Compound	Symmetry	Case	Functional	Remark	Result
alpha-quartz SiO2	P3_221	Be_{Si} defect, charge -1, spin 1/2, about C1 symmetry, nucleus: O with 1 Si at 1.61 Å and 1 Be at 1.65 Å, with the most spin	r2SCAN on HSE06 geometries	the sign means little, as η is near 1	nuclear quadrupole coupling constant of ¹⁷O 7.50 MHz
the reaction BCl2* → BCl* + Cl* on Mo(110)	-	-	harmonic transition-state theory on optB88-vdW//rev-vdW-DF2	the same calculation in rev-vdW-DF2 missed its lab check on barriers	log10 of the forward rate constant in s⁻¹ at 200 °C 12.4; log10 of the forward rate constant in s⁻¹ at 300 °C 12.4; log10 of the forward rate constant in s⁻¹ at 400 °C 12.5; log10(k_rev/s⁻¹) at 300 °C, per site at unit coverages 1.8
amorphous Al2O3 with 7.2 OH/nm²	-	reaction O-H* + MoOCl4 → O-MoOCl3* + HCl at a full inhibitor layer of butylphosphonic acid (bound by BuPO3H2 + OH* → PC4H10O3* + H2O; 5.4 per nm²), 1.11 nm² of surface per supercell	r2SCAN+rVV10	not checked against measurements; from a constrained structure, not a true saddle; one patch of a glass that a learned potential made; the reference layer relaxed to a lower form; the slab has a lower form	ETS relative to the separated reactants 8.47 eV; activation barrier from the adsorbed state 8.96 eV; shift of the transition-state energy by the inhibitor, inhibited less uninhibited surface, each at its best site 9.74 eV
Cu2O(100) with 5.6 bridging OH per nm² (a model of copper's native oxide)	-	reaction O-[C3H9Si]* + Ru(EtCp)2 → O-Ru(EtCp)* + [C3H9Si]EtCp (Ru(EtCp)2 = bis(ethylcyclopentadienyl)ruthenium) at a full inhibitor layer of (dimethylamino)trimethylsilane (bound by SiMe3(NMe2) + H* → SiC3H9* + C2H7N; 2.8 per nm²), less one molecule per cell,, 1.43 nm² cell	optB88-vdW//r2SCAN+rVV10	not checked against measurements; from a constrained structure, not a true saddle	ETS relative to the separated reactants 4.15 eV; activation barrier from the adsorbed state 5.22 eV
amorphous TiO2 with 4.1 OH/nm²	-	bis(ethylcyclopentadienyl)ruthenium adsorbed on a full inhibitor layer of pyridine (bound by pyridine + H* → C5H6N*; 1.4 per nm²), less one molecule per cell,, 1.46 nm² of surface per supercell	HSE06-D3(BJ)//r2SCAN+rVV10	not checked against measurements; one patch of a glass that a learned potential made	adsorption energy for molecular (undissociated) adsorption, negative if favorable -1.13 eV
monoclinic HfO2	-	(F_{O} + N_{O}) complex, energetically preferred configuration in each charge state	HSE06	not checked against measurements	V_rel (q = 0) 1.9 Å3; strain derivative of the formation energy in charge state 0 under tensile biaxial strain in the (001) plane -36 meV/%; strain coefficient of the formation energy for uniaxial stress along [100], tension positive, charge state q = 0 -24 meV/%
low-density non-crystalline InGaZnO4 (mass density 5.24 g/cm³)	-	In atom (bonded to 6 O; 3.95 Å from the defect) at interstitial H (charge -1; as H on metal; nearest metals Ga at 1.6 Å, Zn at 1.7 Å, In at 3.3 Å, Ga at 3.4 Å and In at 3.4 Å)	r2SCAN	not checked against measurements; a learned potential made the glass; usually not the lowest form at this charge; without the cell's charged background, about 0.2 eV higher per unit of positive charge; with the core hole its sign may differ	ΔEB(In 1s, initial state) with respect to the pristine-film In average -0.13 eV; initial-state In 1s core-level binding energy shift relative to the same atom in the defect-free structure -0.22 eV
Ru(0001) surface with a monolayer of hydrogen adsorbed at fcc hollow sites	-	C atom (in CH4, which has no bond to the surface; bonded to 4 H) of reacted AlMe2(OiPr) (split into C4H10AlO (on Ru) and CH4 (with H from the slab, with no bond to the surface)), at a coverage of 0.99/nm²	r2SCAN ΔSCF on r2SCAN+rVV10 geometries	its lab check passed, but had no case like this; other products may be lower; the hole is probably overscreened in this small cell	C 1s BE (vs. EF, one-point calibration to experiment) 284.56 eV